r2SCAN + spin-orbit coupling gives conduction-band electrons in RbHoS2 [R-3m, #166] a peak τ-scaled power factor σS²/τ at 300 K of 12 ×10¹⁰ W/(m K² s), a peak τ-scaled power factor σS²/τ at 600 K of 33 ×10¹⁰ W/(m K² s) and a peak τ-scaled power factor σS²/τ at 900 K of 60 ×10¹⁰ W/(m K² s).
HSE06 + spin-orbit coupling gives p-type transport in double perovskite Ca2AlNbO6 a peak τ-scaled power factor σS²/τ at 300 K of 27 ×10¹⁰ W/(m K² s), a peak τ-scaled power factor σS²/τ at 600 K of 41 ×10¹⁰ W/(m K² s) and a peak τ-scaled power factor σS²/τ at 900 K of 45 ×10¹⁰ W/(m K² s).
HSE06 + spin-orbit coupling predicts that p-type transport in SrGa4O7 [Pmn21, #31] has a peak τ-scaled power factor σS²/τ at 300 K of 12 ×10¹⁰ W/(m K² s), a peak τ-scaled power factor σS²/τ at 600 K of 14 ×10¹⁰ W/(m K² s) and a peak τ-scaled power factor σS²/τ at 900 K of 15 ×10¹⁰ W/(m K² s).
HSE06 + spin-orbit coupling gives p-type transport in IrSbS4 [C2/m, #12] a peak τ-scaled power factor σS²/τ at 300 K of 40 ×10¹⁰ W/(m K² s), a peak τ-scaled power factor σS²/τ at 600 K of 67 ×10¹⁰ W/(m K² s) and a peak τ-scaled power factor σS²/τ at 900 K of 78 ×10¹⁰ W/(m K² s).
r2SCAN + spin-orbit coupling gives conduction-band electrons in BaSiF6 [R-3m, #166] a peak τ-scaled power factor σS²/τ at 300 K of 3.0 ×10¹⁰ W/(m K² s), a peak τ-scaled power factor σS²/τ at 600 K of 8.1 ×10¹⁰ W/(m K² s) and a peak τ-scaled power factor σS²/τ at 900 K of 14 ×10¹⁰ W/(m K² s).
HSE06 + spin-orbit coupling predicts that conduction-band electrons in Cu2MgTiSe4 [I-42m, #121] has a maximum S²σ/τ at 300 K for abs(S) ≥ 100 μV/K of 7.8 ×10¹⁰ W/(m K² s).
HSE06 + spin-orbit coupling gives electrons in K4BeAs2 [R-3m] a peak τ-scaled power factor σS²/τ at 300 K of 2.2 ×10¹⁰ W/(m K² s), a peak τ-scaled power factor σS²/τ at 600 K of 6.0 ×10¹⁰ W/(m K² s) and a peak τ-scaled power factor σS²/τ at 900 K of 11 ×10¹⁰ W/(m K² s).
r2SCAN + spin-orbit coupling gives holes in NaBa3BiO6 [R-3c] a peak τ-scaled power factor σS²/τ at 300 K of 11 ×10¹⁰ W/(m K² s), a peak τ-scaled power factor σS²/τ at 600 K of 14 ×10¹⁰ W/(m K² s) and a peak τ-scaled power factor σS²/τ at 900 K of 15 ×10¹⁰ W/(m K² s).
HSE06 + spin-orbit coupling gives electrons in NH4LiBeF4 [Pna21] a peak τ-scaled power factor σS²/τ at 300 K of 3.4 ×10¹⁰ W/(m K² s), a peak τ-scaled power factor σS²/τ at 600 K of 9.4 ×10¹⁰ W/(m K² s) and a peak τ-scaled power factor σS²/τ at 900 K of 18 ×10¹⁰ W/(m K² s).
r2SCAN + spin-orbit coupling predicts that p-type transport in MgAl2Si6O16 [P1, #1] (remark: The holes are so heavy that they may hop rather than move in bands, which the calculation assumes) has a peak τ-scaled power factor σS²/τ at 300 K of 2.6 ×10¹⁰ W/(m K² s), a peak τ-scaled power factor σS²/τ at 600 K of 2.6 ×10¹⁰ W/(m K² s) and a peak τ-scaled power factor σS²/τ at 900 K of 2.9 ×10¹⁰ W/(m K² s).
r2SCAN + spin-orbit coupling gives p-type transport in CuSbS3 [R-3, #148] (remark: The undoped crystal's own electrons and holes change the coefficient by 10 μV/K or more up to 10¹⁸ per cm³ at 300 K, up to 10¹⁹ at 600 K and up to 10²⁰ at 900 K, and the second set's often at heavier doping and lower temperature too. Those values, of which some even have their sign reversed, hang on the gap, and on giving electrons and holes the same relaxation time. r2SCAN usually makes a gap too narrow. HSE06 gives these bands a gap of 0.86 eV) a peak τ-scaled power factor σS²/τ at 300 K of 21 ×10¹⁰ W/(m K² s), a peak τ-scaled power factor σS²/τ at 600 K of 48 ×10¹⁰ W/(m K² s) and a peak τ-scaled power factor σS²/τ at 900 K of 73 ×10¹⁰ W/(m K² s).
r2SCAN + spin-orbit coupling predicts that conduction-band electrons in Sr3Cu2Sc2O5S2 [I4/mmm, #139] has a maximum S²σ/τ at 600 K for abs(S) ≥ 100 μV/K of 6.3 ×10¹⁰ W/(m K² s) and a maximum S²σ/τ at 900 K for abs(S) ≥ 100 μV/K of 12 ×10¹⁰ W/(m K² s).
HSE06 + spin-orbit coupling gives p-type transport in SrBiO3 [R3, #146] (remark: The holes are so heavy that they may hop rather than move in bands, which the calculation assumes) a peak τ-scaled power factor σS²/τ at 300 K of 14 ×10¹⁰ W/(m K² s), a peak τ-scaled power factor σS²/τ at 600 K of 14 ×10¹⁰ W/(m K² s) and a peak τ-scaled power factor σS²/τ at 900 K of 13 ×10¹⁰ W/(m K² s).
r2SCAN + spin-orbit coupling gives conduction-band electrons in SrCuScSe2S [Cmcm, #63] (remark: The undoped crystal's own electrons and holes change the coefficient by 10 μV/K or more up to 10¹⁸ per cm³ at 900 K, and the second set's often at heavier doping and lower temperature too. Those values hang on the gap, and on giving electrons and holes the same relaxation time. r2SCAN usually makes a gap too narrow. HSE06 gives these bands a gap of 1.57 eV) a peak τ-scaled power factor σS²/τ at 300 K of 3.9 ×10¹⁰ W/(m K² s), a peak τ-scaled power factor σS²/τ at 600 K of 12 ×10¹⁰ W/(m K² s) and a peak τ-scaled power factor σS²/τ at 900 K of 23 ×10¹⁰ W/(m K² s).
r2SCAN + spin-orbit coupling gives holes in Cu2ZnSiTe2Se2 [Fmm2] (remark: The undoped crystal's own electrons and holes change the coefficient by 10 μV/K or more up to 10¹⁹ per cm³ at 600 K and up to 10¹⁹ at 900 K, and the second set's often at heavier doping and lower temperature too. Those values, of which some even have their sign reversed, hang on the gap, and on giving electrons and holes the same relaxation time. r2SCAN usually makes a gap too narrow. HSE06 gives these bands a gap of 0.85 eV) a peak τ-scaled power factor σS²/τ at 300 K of 14 ×10¹⁰ W/(m K² s), a peak τ-scaled power factor σS²/τ at 600 K of 37 ×10¹⁰ W/(m K² s) and a peak τ-scaled power factor σS²/τ at 900 K of 59 ×10¹⁰ W/(m K² s).
r2SCAN + spin-orbit coupling gives holes in Rb2ZrF6 [P-3m1] (remark: The holes are so heavy that they may hop rather than move in bands, which the calculation assumes) a peak τ-scaled power factor σS²/τ at 300 K of 12 ×10¹⁰ W/(m K² s), a peak τ-scaled power factor σS²/τ at 600 K of 13 ×10¹⁰ W/(m K² s) and a peak τ-scaled power factor σS²/τ at 900 K of 13 ×10¹⁰ W/(m K² s).
r2SCAN + spin-orbit coupling predicts that p-type transport in TlNdS2 [R-3m, #166] has a maximum S²σ/τ at 600 K for abs(S) ≥ 100 μV/K of 7.2 ×10¹⁰ W/(m K² s) and a maximum S²σ/τ at 900 K for abs(S) ≥ 100 μV/K of 15 ×10¹⁰ W/(m K² s).
r2SCAN + spin-orbit coupling gives conduction-band electrons in Ag2HgSnTe2S2 [Fmm2, #42] (remark: The undoped crystal's own electrons and holes change the coefficient by 10 μV/K or more up to 10¹⁸ per cm³ at 300 K, up to 10¹⁹ at 600 K and up to 10²⁰ at 900 K, and the second set's often at heavier doping and lower temperature too. Those values hang on the overlap, and on giving electrons and holes the same relaxation time. r2SCAN can close a real gap. HSE06 gives these bands a gap of 0.29 eV) a maximum S²σ/τ at 600 K for abs(S) ≥ 100 μV/K of 6.7 ×10¹⁰ W/(m K² s) and a maximum S²σ/τ at 900 K for abs(S) ≥ 100 μV/K of 17 ×10¹⁰ W/(m K² s).
r2SCAN + spin-orbit coupling predicts that conduction-band electrons in SrCaLaBiO6 [Pc, #7] has a maximum S²σ/τ at 300 K for abs(S) ≥ 100 μV/K of 6.6 ×10¹⁰ W/(m K² s).
r2SCAN + spin-orbit coupling gives conduction-band electrons in HfZr2Pd4As4 [Pm, #6] (remark: The undoped crystal's own electrons and holes change the coefficient by 10 μV/K or more up to 10²¹ per cm³ at 300 K, up to 10²¹ at 600 K and up to 10²¹ at 900 K, and the second set's often at heavier doping and lower temperature too. Those values, of which some even have their sign reversed, hang on the overlap, and on giving electrons and holes the same relaxation time. r2SCAN can close a real gap. HSE06 gives these bands no gap) a peak τ-scaled power factor σS²/τ at 300 K of 0.99 ×10¹⁰ W/(m K² s), a peak τ-scaled power factor σS²/τ at 600 K of 2.9 ×10¹⁰ W/(m K² s) and a peak τ-scaled power factor σS²/τ at 900 K of 3.0 ×10¹⁰ W/(m K² s).
HSE06 + spin-orbit coupling gives conduction-band electrons in Y2SiO4Se [Pbcm, #57] a peak τ-scaled power factor σS²/τ at 300 K of 10 ×10¹⁰ W/(m K² s), a peak τ-scaled power factor σS²/τ at 600 K of 25 ×10¹⁰ W/(m K² s) and a peak τ-scaled power factor σS²/τ at 900 K of 34 ×10¹⁰ W/(m K² s).
r2SCAN + spin-orbit coupling gives conduction-band electrons in SrGa2SiO6 [C2/c, #15] a peak τ-scaled power factor σS²/τ at 300 K of 2.7 ×10¹⁰ W/(m K² s), a peak τ-scaled power factor σS²/τ at 600 K of 7.6 ×10¹⁰ W/(m K² s) and a peak τ-scaled power factor σS²/τ at 900 K of 14 ×10¹⁰ W/(m K² s).
r2SCAN + spin-orbit coupling gives p-type transport in BaGa2(P2O7)2 [P-1, #2] (remark: The holes are so heavy that they may hop rather than move in bands, which the calculation assumes) a peak τ-scaled power factor σS²/τ at 300 K of 8.4 ×10¹⁰ W/(m K² s), a peak τ-scaled power factor σS²/τ at 600 K of 9.6 ×10¹⁰ W/(m K² s) and a peak τ-scaled power factor σS²/τ at 900 K of 10 ×10¹⁰ W/(m K² s).
r2SCAN + spin-orbit coupling gives holes in NaSb [P21/c] (remark: The undoped crystal's own electrons and holes change the coefficient by 10 μV/K or more up to 10¹⁸ per cm³ at 600 K and up to 10¹⁹ at 900 K, and the second set's often at heavier doping and lower temperature too. Those values, of which some even have their sign reversed, hang on the gap, and on giving electrons and holes the same relaxation time. r2SCAN usually makes a gap too narrow. HSE06 gives these bands a gap of 0.89 eV) a peak τ-scaled power factor σS²/τ at 300 K of 13 ×10¹⁰ W/(m K² s), a peak τ-scaled power factor σS²/τ at 600 K of 24 ×10¹⁰ W/(m K² s) and a peak τ-scaled power factor σS²/τ at 900 K of 28 ×10¹⁰ W/(m K² s).